First-principles data

According to r2SCAN meta-GGA, a Si dangling bond (backed by two N and one O) with B in place of the Si near the interface of Si4O5N2 on Si(001) (4.1 Å into the a-Si4O5N2 from interface 1) (remark: one site in one model; not checked against measurements) has a passivation reaction energy (negative if exothermic) exchanging atoms with α-rhombohedral B and Si (Fermi level at mid-gap of Si) of -0.82 eV.

At the r2SCAN meta-GGA level, a Si dangling bond (backed by three O) with B in place of the Si near the interface of SiO2 on Si(110) (4.3 Å into the a-SiO2 from interface 2) (remark: one site in one model; not checked against measurements) shows a passivation reaction energy (negative if exothermic) exchanging atoms with α-rhombohedral B and Si (Fermi level at mid-gap of Si) of -1.45 eV.